According to r2SCAN+rVV10, a surface Mo atom (bonded to O and 10 Mo, and to N of the adsorbate; 1.1 Å below the adsorbate-free surface's top heavy atom) beside intact adsorbed pyridine on 0.5 ML O(3-fold hollow)/Mo(110)-(2×1) (0.89 nm⁻² coverage) has a bond length Mo-O of 2.04 Å, a shortest bond length Mo-Mo of 2.58 Å, a longest bond length Mo-Mo of 3.18 Å and a bond length Mo-N (to the adsorbate) of 2.57 Å.